At the r2SCAN+rVV10 level, MnSeTe (P3m1) shows an energy of formation of -0.54 eV per atom.

According to r2SCAN, EuRhTeO6 (P-31c) has an energy of formation of -1.73 eV per atom.